According to SevenNet-0+D3(BJ) (machine-learned potential), GaSeCl [P2₁/m] (remark: doubtful: it relaxed to a cell whose proportions differ from the given one's by over 8%) has a lowest Γ-point phonon frequency excluding acoustic modes (imaginary reported as negative) of 56.36 1/cm.